HSE06+D3 run on PtSeS [P2/m], ordering with P2/m symmetry, 58% of pairs unlike finished: theoretical band gap = 1.02 eV
HSE06 run on CsFeI3 [P63/mmc], spins ferromagnetic finished: theoretical band gap = 3.03 eV
HSEsol run on Hf3VC3N [Cm], on the lattice of Ti3VC3N finished: theoretical band gap = 0.00 eV
HSE06 run on Sn4H8N2S2 [C2/c] finished: theoretical band gap = 2.54 eV
HSE12s+SOC run on Ba3Sr3Pb2SbGe3 [C2] finished: theoretical band gap = 0.00 eV
HISS run on C4H5N3O5 [P-1], at 2 GPa finished: theoretical band gap = 3.86 eV
MS-B86bl run on Ti4O5 [I4/m], ε_biax = +1% in the (100) plane finished: theoretical band gap = 0.00 eV
r²SCAN+D3(BJ)-ATM run on C8H10P2 [P21/c], 1 GPa finished: theoretical band gap = 3.57 eV
TM run on beta-O [R-3m], +1% biaxial strain in the (0001) plane finished: theoretical band gap = 1.77 eV
HSE06 run on SrTaH7 [P21/m], 9 GPa finished: theoretical band gap = 1.96 eV
HSE06+D3(BJ) run on As4SO7 [P-1], 1.5 GPa finished: theoretical band gap = 3.92 eV
HISS run on Be8Ta3Ti [Fmmm] finished: theoretical band gap = 0.00 eV